Simulation summary

## ordered AlP0.375Sb0.625 (#156), fixed Ga8P3Sb5 cell
HSE06 results
calculated min. direct gap: 0.689 eV

## CN6O (Pnma), at 1 GPa
r²SCANh results
calculated min. direct gap: 4.587 eV
median of the energy distribution of optical transitions: 7.564 eV